compound & space group & theory & a [Å] & c lattice constant [Å] & density [g cm⁻³] & average distance from each atom to its closest neighbor [Å] & shortest bond length from Ge to its first coordination sphere [Å] & longest center-to-vertex distance in the Ge coordination polyhedron [Å] \\
\hline
Si2GeSn & P3m1 & PBEsol & 4.061 & 6.723 & 4.281 & 2.429 & 2.462 & 2.645 \\